Ca6Si2SO [C2/m] by HSEsol (remark: doubtful: it includes the strain energy of another functional's geometry) => energy of mixing from Ca3SiO and Ca3SiS in the Imma structure 37.71 meV/atom
W<sub>7</sub>Ta [P-4m2] by N12 => density of states within about 0.4 eV of the Fermi level 0.527 states/eV per atom
PtIr<sub>5</sub> [P4/mmm] by PET-MAD-S 1.6 (machine-learned potential) => energy of formation 0.03 eV per atom
PtMo<sub>2</sub>C [P-3m1], N<sub>C</sub> center, sublattice concentration 1/9 by r2SCAN+SOC (remark: doubtful: it includes the strain energy of another functional's geometry) => substitution energy -0.39 eV